Crystal, Case, Method, Remark, Principal component of A(¹⁷⁷Hf) with the smallest absolute value [MHz], Intermediate-magnitude principal value of the ¹⁷⁷Hf hyperfine tensor [MHz], Largest-magnitude principal value of the ¹⁷⁷Hf hyperfine tensor [MHz]
monoclinic hafnium oxide, "complex formed by an Al-on-Hf substitution and H in an interstitial position, charge -1, spin 1/2, about C1 symmetry, nucleus: Hf with 7 O at 2.06 to 2.28 Å, 3.27 Å from the atom with the most spin", HSE06, "hardly checked against measurements for such a metal; this charge is never the stable one; the orbital term is left out, and may be large; the isotropic part lacks core polarization", -4.27, -11.0, -13.6